1. trigonal Sc2C(0001) on trigonal Tm2O2S(0001): r2SCAN+rVV10 with HSE06 band edges (remark: this method failed a lab check: a barrier's change between two metals on one substrate; 4f levels left out) electron barrier 0.316 eV, hole barrier 3.82 eV
2. cubic ScAl3(110) on hexagonal In2Se3(10-10): r2SCAN+rVV10 with HSE06 band edges (remark: this method failed a lab check: a barrier's change between two metals on one substrate) electron barrier 0.187 eV, hole barrier 1.68 eV
3. C15 YPt2(110) on zinc-blende AlSb(110): r2SCAN+rVV10 with HSE06 band edges (remark: this method failed a lab check: a barrier's change between two metals on one substrate) electron barrier 1.01 eV, hole barrier 0.542 eV
4. hexagonal Co(0001) on hexagonal CdS(0001)A: r2SCAN+rVV10 with HSE06 band edges (remark: this method failed a lab check: a barrier's change between two metals on one substrate) electron barrier 0.798 eV, hole barrier 1.39 eV